Computed values

compound & symmetry & case & method & electron effective mass [electron masses] \\
\hline
monoclinic ordered K$_{0.5}$Rb$_{2.5}$AgBr$_2$ & C2/m & ε_[100] = -0.75%, uniaxial & PBEsol & 0.67 \\
orthorhombic CuAgC$_4$N$_6$ & Amm2 & (001) in-plane biaxial strain of +2% & PBEsol & 0.38 \\